Simulation summary

- ZrTa2C3 (space group Pmmn), (010) surface, 9.1 Å film: GGA-PBE surface energy per unit area 1.4 J/m2
- Ge3C (space group R3m), (11-20) surface, 7.2 Å film: GGA-PBEsol surface energy per unit area 0.7 J/m2